{"compound": "gaseous Ir(O2CH)2", "system": "name: bis(formato)iridium", "method": "ωB97X-D3(BJ)", "distance from central Ir to ligand O [angstrom]": 2.057, "smallest oxygen–iridium–oxygen angle [deg]": 63, "∠(O–Ir–O)_max [deg]": 180}
{"compound": "gaseous Ir(acac)(CO)2", "system": "acac: acetylacetonate", "method": "PBE0-D3(BJ)", "r(Ir–O) between the central atom and the ligand [angstrom]": 2.024, "r(Ir–C) between the central atom and the ligand [angstrom]": 1.832, "IAO atomic charge at the Ir centre [e]": 0.55, "partial atomic charge of the central Ir by Bader partitioning [e]": 0.84}